Relaxed structures from a DFT study of Al substituting for Si at the (111) twin boundary in MnP-type NiSi

They can include metastable forms and reference structures, such as a clean host or a free molecule. Learned potentials proposed many of the starting structures, and made any amorphous part.

A slab (AlNi120Si119), relaxed in r2SCAN with the first 42 atoms held:
240
Lattice="10.3848 6.2326 0 -7.9396 6.2326 0 0 0 37.08" pbc="T T F"
Si -6.46 6.604 17.323
Si -0.352 6.603 17.323
Si 5.756 6.603 17.323
Ni -4.723 5.061 17.432
Ni 1.385 5.062 17.432
Ni 7.494 5.061 17.432
Si -2.501 4.282 17.643
Si 3.607 4.282 17.643
Si 1.776 10.515 17.643
Ni 2.162 2.571 17.686
Si -0.055 3.265 17.675
Ni 0.33 8.804 17.686
Ni 6.438 8.804 17.686
Si -1.886 9.498 17.675
Si 4.222 9.498 17.675
Si -4.05 7.264 17.844
Si 2.059 7.263 17.844
Si 8.167 7.263 17.844
Ni 0.085 1.333 18.978
Ni -0.811 5.036 18.977
Ni 5.298 5.035 18.977
Ni -1.746 7.565 18.978
Ni 4.362 7.565 18.978
Ni 3.466 11.268 18.977
Si -4.04 7.27 20.108
Si 2.068 7.269 20.108
Si 8.176 7.269 20.108
Ni 2.168 2.575 20.275
Si -0.048 3.268 20.272
Si -2.494 4.283 20.309
Si 3.614 4.283 20.309
Ni 0.337 8.808 20.275
Ni 6.445 8.808 20.275
Si -1.879 9.5 20.272
Si 4.229 9.5 20.272
Si 1.783 10.516 20.309
Ni -4.713 5.064 20.511
Ni 1.395 5.064 20.511
Ni 7.504 5.064 20.511
Si -6.449 6.605 20.629
Si -0.341 6.605 20.629
Si 5.767 6.605 20.629
Ni -0.961 1.003 6.497
Ni -2.792 7.236 6.498
Ni 3.316 7.236 6.497
Ni -1.703 4.903 6.86
Ni 4.406 4.902 6.86
Ni 2.574 11.135 6.86
Si -5.631 5.257 7.184
Si 0.477 5.257 7.184
Si 6.585 5.257 7.184
Si 0.715 1.936 7.529
Si -1.793 2.806 7.473
Si 4.315 2.806 7.473
Si -1.116 8.169 7.529
Si 4.992 8.169 7.528
Si 2.484 9.038 7.472
Ni -3.953 3.653 7.609
Ni 2.155 3.652 7.609
Ni 0.324 9.885 7.609
Ni -5.075 7.373 7.868
Ni 1.033 7.373 7.868
Ni 7.141 7.373 7.868
Si -3.357 5.821 8.052
Si 2.751 5.82 8.052
Si 8.859 5.821 8.052
Ni -7.154 6.22 8.806
Ni -1.046 6.22 8.806
Ni 5.063 6.22 8.805
Ni -0.141 3.715 8.914
Ni 5.967 3.716 8.914
Ni 4.136 9.948 8.914
Si -4.02 4.03 9.793
Si 2.089 4.03 9.793
Si 0.257 10.263 9.793
Ni -2.258 2.539 9.916
Ni 3.85 2.539 9.916
Ni 2.019 8.772 9.916
Si 0.001 1.761 10.109
Si -5.479 6.992 10.11
Si 0.629 6.992 10.11
Si 6.737 6.992 10.109
Si -1.83 7.993 10.109
Si 4.278 7.993 10.108
Ni -3.239 6.223 10.315
Ni 2.869 6.223 10.314
Ni 8.977 6.223 10.314
Si -1.516 4.676 10.481
Si 4.592 4.676 10.481
Si 2.761 10.908 10.481
Ni -5.393 4.998 11.281
Ni 0.715 4.998 11.281
Ni 6.823 4.998 11.281
Ni 1.69 2.503 11.529
Ni -0.141 8.736 11.529
Ni 5.967 8.736 11.529
Si -2.16 2.817 12.206
Si 3.948 2.817 12.206
Si 2.117 9.05 12.206
Ni -0.445 1.295 12.439
Ni -2.277 7.527 12.439
Ni 3.832 7.527 12.439
Si -3.676 5.761 12.604
Si 2.432 5.761 12.604
Si 8.541 5.761 12.604
Si -6.137 6.75 12.669
Si -0.029 6.75 12.669
Si 6.079 6.75 12.669
Ni -1.428 4.986 12.79
Ni 4.68 4.986 12.79
Ni 2.848 11.219 12.791
Si 0.28 3.455 13.023
Si -1.551 9.688 13.023
Si 4.557 9.688 13.023
Ni -3.561 3.76 13.736
Ni 2.547 3.76 13.736
Ni 0.716 9.993 13.736
Ni -4.41 7.509 13.989
Ni 1.698 7.509 13.989
Ni 7.806 7.509 13.989
Si -0.323 1.558 14.73
Si -2.155 7.791 14.73
Si 3.954 7.791 14.73
Ni -6.544 6.266 14.98
Ni -0.437 6.265 14.98
Ni 5.672 6.266 14.98
Si -1.845 4.519 15.084
Si 4.263 4.519 15.084
Si 2.432 10.752 15.084
Si -4.31 5.505 15.171
Si 1.798 5.505 15.171
Si 7.906 5.505 15.171
Ni 0.403 3.723 15.307
Ni -1.428 9.956 15.307
Ni 4.68 9.955 15.307
Si 2.115 2.202 15.479
Si 0.284 8.434 15.48
Si 6.392 8.435 15.48
Ni -1.717 2.548 16.219
Ni -3.549 8.781 16.219
Ni 2.559 8.78 16.219
Ni -2.574 6.267 16.495
Ni 3.534 6.267 16.495
Ni 9.643 6.267 16.495
Ni 9.656 6.269 21.45
Ni -2.561 6.27 21.456
Ni 3.546 6.269 21.451
Ni -1.707 2.551 21.735
Ni -3.537 8.782 21.735
Ni 2.57 8.78 21.736
Si 2.126 2.197 22.473
Si 0.299 8.426 22.48
Si 6.406 8.426 22.476
Ni 0.418 3.721 22.632
Ni -1.41 9.949 22.634
Ni 4.697 9.948 22.634
Si -4.3 5.501 22.772
Si 1.81 5.507 22.778
Si 7.92 5.5 22.773
Si -1.83 4.523 22.872
Si 4.276 4.523 22.865
Si 2.447 10.752 22.867
Ni -6.534 6.26 22.971
Ni -0.425 6.265 22.981
Ni 5.685 6.264 22.976
Si -0.308 1.559 23.216
Si -2.144 7.79 23.229
Si 3.965 7.787 23.22
Ni -4.399 7.501 23.958
Ni 1.71 7.495 23.973
Ni 7.824 7.499 23.957
Ni -3.547 3.755 24.208
Ni 2.551 3.765 24.201
Ni 0.735 9.988 24.208
Si 0.293 3.45 24.924
Si -1.521 9.681 24.925
Si 4.579 9.677 24.926
Ni -1.428 4.984 25.177
Ni 4.703 4.991 25.152
Ni 2.859 11.208 25.169
Si -3.664 5.752 25.345
Si 8.559 5.753 25.344
Si -6.111 6.711 25.28
Si -0.01 6.731 25.299
Si 6.111 6.739 25.291
Si 2.455 5.742 25.383
Ni -0.424 1.285 25.5
Ni -2.264 7.53 25.527
Ni 3.861 7.514 25.508
Si -2.147 2.804 25.721
Si 3.963 2.837 25.697
Si 2.142 9.04 25.725
Ni 1.724 2.46 26.374
Ni -0.103 8.722 26.428
Ni 5.986 8.722 26.436
Ni -5.366 4.968 26.671
Ni 0.727 4.971 26.656
Ni 6.854 4.978 26.667
Si -1.492 4.664 27.487
Si 4.604 4.667 27.468
Si 2.774 10.917 27.48
Ni -3.191 6.186 27.616
Ni 2.912 6.216 27.65
Ni 9.021 6.228 27.621
Si 0.052 1.784 27.822
Si -5.459 6.97 27.844
Si -1.74 7.935 27.839
Si 4.311 7.965 27.835
Ni 3.987 2.425 27.91
Si 0.664 6.919 27.881
Si 6.741 6.942 27.874
Ni -2.249 2.486 27.978
Ni 2.037 8.733 27.989
Si -3.949 4.044 28.178
Si 0.334 10.294 28.168
Al 2.159 3.946 28.258
Ni 6.017 3.717 28.939
Ni -0.181 3.715 29.029
Ni 4.165 9.954 28.957
Ni -7.184 6.227 29.233
Ni -1.082 6.201 29.266
Ni 5.021 6.199 29.254
Si -3.234 5.896 30.003
Si 2.88 5.882 30.044
Si 8.987 5.913 29.995
Ni -5.08 7.397 30.062
Ni 1.018 7.375 30.104
Ni 7.108 7.364 30.105
Si 4.309 2.833 30.285
Si 2.499 9.016 30.344
Ni 0.361 9.864 30.338
Si 0.622 1.979 30.405
Si -1.819 2.778 30.352
Ni -3.951 3.631 30.351
Si -1.227 8.219 30.399
Si 4.872 8.204 30.394
Ni 2.174 3.636 30.536
Si -5.526 5.25 30.583
Si 0.592 5.234 30.597
Si 6.701 5.212 30.599

A slab (AlNi120Si119), relaxed in r2SCAN with the first 42 atoms held:
240
Lattice="10.3848 6.2326 0 -7.9396 6.2326 0 0 0 37.08" pbc="T T F"
Si -6.46 6.604 17.323
Si -0.352 6.603 17.323
Si 5.756 6.603 17.323
Ni -4.723 5.061 17.432
Ni 1.385 5.062 17.432
Ni 7.494 5.061 17.432
Si -2.501 4.282 17.643
Si 3.607 4.282 17.643
Si 1.776 10.515 17.643
Ni 2.162 2.571 17.686
Si -0.055 3.265 17.675
Ni 0.33 8.804 17.686
Ni 6.438 8.804 17.686
Si -1.886 9.498 17.675
Si 4.222 9.498 17.675
Si -4.05 7.264 17.844
Si 2.059 7.263 17.844
Si 8.167 7.263 17.844
Ni 0.085 1.333 18.978
Ni -0.811 5.036 18.977
Ni 5.298 5.035 18.977
Ni -1.746 7.565 18.978
Ni 4.362 7.565 18.978
Ni 3.466 11.268 18.977
Si -4.04 7.27 20.108
Si 2.068 7.269 20.108
Si 8.176 7.269 20.108
Ni 2.168 2.575 20.275
Si -0.048 3.268 20.272
Si -2.494 4.283 20.309
Si 3.614 4.283 20.309
Ni 0.337 8.808 20.275
Ni 6.445 8.808 20.275
Si -1.879 9.5 20.272
Si 4.229 9.5 20.272
Si 1.783 10.516 20.309
Ni -4.713 5.064 20.511
Ni 1.395 5.064 20.511
Ni 7.504 5.064 20.511
Si -6.449 6.605 20.629
Si -0.341 6.605 20.629
Si 5.767 6.605 20.629
Ni -0.963 0.997 6.497
Ni -2.794 7.23 6.497
Ni 3.314 7.23 6.497
Ni -1.704 4.896 6.86
Ni 4.404 4.896 6.859
Ni 2.573 11.129 6.86
Si -5.633 5.251 7.184
Si 0.475 5.251 7.184
Si 6.583 5.252 7.184
Si 0.714 1.93 7.528
Si -1.794 2.799 7.472
Si 4.314 2.799 7.473
Si -1.117 8.163 7.528
Si 4.99 8.163 7.528
Si 2.482 9.033 7.472
Ni -3.954 3.647 7.609
Ni 2.154 3.646 7.609
Ni 0.322 9.879 7.609
Ni -5.077 7.367 7.868
Ni 1.031 7.367 7.868
Ni 7.139 7.367 7.868
Si -3.358 5.815 8.052
Si 2.75 5.814 8.051
Si 8.858 5.815 8.052
Ni -7.155 6.214 8.805
Ni -1.047 6.214 8.805
Ni 5.061 6.214 8.805
Ni -0.143 3.71 8.913
Ni 5.966 3.71 8.913
Ni 4.134 9.943 8.914
Si -4.021 4.025 9.793
Si 2.087 4.025 9.793
Si 0.255 10.257 9.793
Ni -2.259 2.534 9.916
Ni 3.849 2.534 9.916
Ni 2.018 8.767 9.916
Si 0 1.755 10.108
Si -5.48 6.987 10.109
Si 0.628 6.987 10.109
Si 6.736 6.987 10.109
Si -1.832 7.988 10.108
Si 4.276 7.988 10.108
Ni -3.241 6.217 10.314
Ni 2.867 6.217 10.314
Ni 8.975 6.217 10.314
Si -1.517 4.67 10.48
Si 4.591 4.671 10.48
Si 2.76 10.903 10.48
Ni -5.394 4.993 11.281
Ni 0.714 4.993 11.281
Ni 6.822 4.993 11.281
Ni 1.689 2.499 11.529
Ni -0.143 8.731 11.529
Ni 5.965 8.731 11.529
Si -2.162 2.813 12.206
Si 3.947 2.813 12.206
Si 2.115 9.046 12.206
Ni -0.446 1.291 12.438
Ni -2.278 7.524 12.439
Ni 3.83 7.524 12.439
Si -3.677 5.757 12.603
Si 2.431 5.757 12.603
Si 8.539 5.757 12.603
Si -6.139 6.746 12.669
Si -0.03 6.746 12.669
Si 6.078 6.746 12.669
Ni -1.43 4.982 12.79
Ni 4.678 4.982 12.79
Ni 2.847 11.215 12.79
Si 0.279 3.451 13.023
Si -1.552 9.684 13.023
Si 4.556 9.684 13.023
Ni -3.562 3.757 13.736
Ni 2.546 3.757 13.736
Ni 0.715 9.99 13.736
Ni -4.412 7.506 13.989
Ni 1.697 7.506 13.989
Ni 7.805 7.506 13.989
Si -0.324 1.556 14.729
Si -2.156 7.789 14.73
Si 3.953 7.789 14.73
Ni -6.545 6.264 14.98
Ni -0.437 6.264 14.98
Ni 5.671 6.264 14.98
Si -1.846 4.518 15.084
Si 4.262 4.518 15.084
Si 2.431 10.751 15.084
Si -4.311 5.503 15.171
Si 1.797 5.503 15.17
Si 7.906 5.503 15.171
Ni 0.402 3.721 15.306
Ni -1.429 9.954 15.306
Ni 4.68 9.954 15.307
Si 2.115 2.2 15.479
Si 0.283 8.433 15.48
Si 6.392 8.433 15.48
Ni -1.718 2.547 16.219
Ni -3.549 8.78 16.219
Ni 2.559 8.78 16.219
Ni -2.574 6.266 16.495
Ni 3.534 6.266 16.494
Ni 9.642 6.266 16.494
Ni 3.551 6.274 21.445
Ni 9.658 6.269 21.443
Ni -2.563 6.267 21.456
Ni -1.711 2.555 21.73
Ni -3.54 8.785 21.736
Ni 2.569 8.783 21.733
Si 2.126 2.199 22.476
Si 0.3 8.428 22.478
Si 6.406 8.438 22.481
Ni 0.417 3.727 22.634
Ni -1.407 9.953 22.628
Ni 4.696 9.953 22.636
Si -4.297 5.501 22.784
Si 1.814 5.507 22.772
Si 7.92 5.507 22.772
Si -1.831 4.52 22.884
Si 4.287 4.53 22.86
Si 2.445 10.755 22.866
Ni -6.534 6.265 22.977
Ni -0.425 6.264 22.982
Ni 5.687 6.271 22.976
Si -0.31 1.565 23.193
Si -2.143 7.792 23.216
Si 3.963 7.791 23.218
Ni -4.401 7.504 23.969
Ni 1.71 7.5 23.968
Ni 7.818 7.504 23.959
Ni -3.536 3.754 24.231
Ni 2.577 3.767 24.188
Ni 0.73 9.991 24.207
Si 0.311 3.434 24.93
Si -1.523 9.685 24.919
Si 4.574 9.68 24.922
Ni -1.409 4.971 25.195
Ni 4.698 4.995 25.166
Ni 2.856 11.214 25.168
Si 2.448 5.747 25.349
Si -3.651 5.754 25.347
Si 8.55 5.756 25.339
Si -6.117 6.73 25.3
Si 0 6.728 25.303
Si 6.103 6.752 25.291
Ni -0.415 1.269 25.447
Ni -2.239 7.519 25.504
Ni 3.85 7.519 25.509
Si 4.005 2.829 25.707
Si 2.134 9.051 25.727
Si -2.127 2.784 25.764
Ni 1.8 2.503 26.358
Ni -0.117 8.726 26.433
Ni 5.975 8.732 26.439
Ni -5.371 4.974 26.654
Ni 0.739 4.961 26.676
Ni 6.836 4.982 26.659
Si -1.495 4.678 27.526
Si 4.59 4.69 27.48
Si 2.762 10.948 27.487
Ni -3.21 6.225 27.615
Ni 2.879 6.207 27.629
Ni 8.966 6.202 27.608
Al 0.031 1.828 27.794
Si -1.797 7.976 27.837
Si 4.294 7.965 27.83
Si 0.628 6.949 27.882
Si -5.47 6.957 27.862
Si 6.729 6.957 27.87
Ni -2.31 2.533 28.027
Ni 3.876 2.508 27.976
Ni 2.024 8.743 27.987
Si 2.118 4.016 28.185
Si -3.975 4.087 28.175
Si 0.31 10.293 28.169
Ni 4.159 9.957 28.941
Ni 5.989 3.736 28.953
Ni -0.141 3.796 29.092
Ni -7.178 6.2 29.274
Ni -1.089 6.244 29.276
Ni 5.015 6.212 29.255
Si -3.234 5.917 30.01
Si 2.876 5.898 30.011
Si 8.985 5.93 29.98
Ni -5.095 7.382 30.093
Ni 1.022 7.4 30.103
Ni 7.11 7.373 30.102
Si 4.322 2.791 30.343
Ni -3.92 3.628 30.333
Si 2.505 9.041 30.34
Ni 0.36 9.882 30.341
Si 0.617 1.972 30.396
Si -1.776 2.754 30.361
Ni 2.18 3.645 30.367
Si -1.226 8.244 30.405
Si 4.877 8.222 30.39
Si -5.506 5.223 30.593
Si 6.703 5.231 30.595
Si 0.604 5.283 30.66
